hydroxylated monoclinic ZrO2(-111), with 4.5 bridging OH per nm², surface Zr atom (bonded to 6 O, and to N of the adsorbate; 1.5 Å below the adsorbate-free surface's top heavy atom) beside intact adsorbed HNMe2, coverage 0.75 per nm² by r²SCAN+rVV10 → minimum bond distance r_min(Zr–O) 2.06 Å, maximum bond distance r_max(Zr–O) 2.33 Å, Zr–N(ads) bond length 2.46 Å